Simulation summary

zinc-blende silicon carbide, Be-for-C substitution, 1×10^20 uncharged defects per cm³, each with 2 unpaired electrons / r²SCAN + T-matrix and Boltzmann transport (remark: this method missed its lab check; leaves out scattering by the defect's spin or reorientation) / mean phonon-defect scattering rate from the mass change alone (2 THz) 0.00073 ns⁻¹ / mean phonon-defect scattering rate from the mass change alone (3 THz) 0.0038 ns⁻¹ / mean phonon-defect scattering rate from the mass change alone (4 THz) 0.012 ns⁻¹ / mean phonon-defect scattering rate from the mass change alone (6 THz) 0.069 ns⁻¹ / mean phonon-defect scattering rate from the mass change alone (8 THz) 0.28 ns⁻¹ / mean phonon-defect scattering rate from the mass change alone (12 THz) 0.49 ns⁻¹
bare Ir(111) slab, O atom (bonded to H and C, and to Ir of the surface) of intact adsorbed MeOH, coverage = 0.98/nm2 / PBEsol ΔSCF on r²SCAN+rVV10 geometries (remark: not checked against measurements) / core-level O 1s binding-energy shift (relative to O bonded to H and C in gaseous MeOH, after adding the adsorbate-free surface's work function) -0.61 eV